First-principles data

Formula & Symmetry & Functional & High-frequency dielectric constant ε$_∞$ (r2SCAN) & observed \\
\hline
SiC$_6$As$_2$H$_{18}$Cl$_4$ & P2$_1$/c, #14 & r²SCAN & 2.86 & - \\
CdMgGe$_2$As$_4$ & I$\bar{4}$, #82 & r²SCAN & 11.67 & - \\
AlInAg$_2$Se$_4$ & I$\bar{4}$, #82 & r²SCAN & 6.98 & - \\
NdLiS$_2$ & I4$_1$/amd, #141 & r²SCAN & 5.66 & - \\
SnSr$_6$O$_8$ & Fm$\bar{3}$m, #225 & r²SCAN & 3.34 & - \\
Ho$_2$VO$_8$P & I$\bar{4}$m2, #119 & r²SCAN & 3.57 & - \\
GaBe$_2$CuTe$_4$ & I$\bar{4}$, #82 & r²SCAN & 8.65 & - \\
TaCu$_2$RbSe$_4$ & Ama2, #40 & r²SCAN & 5.20 & - \\
ordered MgSe$_{0.75}$S$_{0.25}$ & R3m, #160 & r²SCAN & 4.14 & - \\
Cd$_2$MgTe$_3$ & Cc, #9 & r²SCAN & 6.44 & - \\
Al$_2$GaInO$_6$ & C2/c, #15 & r²SCAN & 3.36 & - \\
W$_2$InAgO$_8$ & P2/c, #13 & r²SCAN & 5.00 & - \\
BaP$_8$ & P$\bar{1}$, #2 & r²SCAN & 10.23 & - \\
Sc$_2$GeO$_5$ & C2/c, #15 & r²SCAN & 3.67 & - \\
Cu2ZnIn2S5 & Cm & r²SCAN & 8.03 & - \\
cubic double perovskite WMgBa$_2$O$_6$ & - & r²SCAN & 4.23 & - \\
WCaN$_3$ & C2/m, #12 & r²SCAN & 7.76 & - \\
VAgRb$_2$S$_4$ & Fddd, #70 & r²SCAN & 4.28 & - \\
Ga$_2$Ag$_2$Te$_3$Se & C2, #5 & r²SCAN & 9.43 & - \\
Cu$_2$O & Pn$\bar{3}$m, #224 & r²SCAN & 8.11 & electronic permittivity = 6.25 \\
orthorhombic ZnGeN$_2$ & - & r²SCAN & 5.54 & - \\
HfRbF$_5$ & Cmce, #64 & r²SCAN & 2.29 & - \\
monazite-type BiAsO$_4$ & - & r²SCAN & 4.55 & - \\
TaRb$_3$O$_4$ & Pnma, #62 & r²SCAN & 2.61 & - \\